Simulation summary

Calculations on a nanosheet of MnPS3 (manganese thiophosphate) in C2/m (1 layer) with DFT (LDA) (remark: not the ground state) yield a magnetization M of 1.00 μB per atom.

Calculations on P substituting for O (site 3 of 4) in LuScSi2O7 in C2 (1 in 21) with DFT-PBE yield a net magnetic moment of the simulation cell (spin only) of 1 μ_B and a maximum site-projected spin moment of 0.795 μ_B.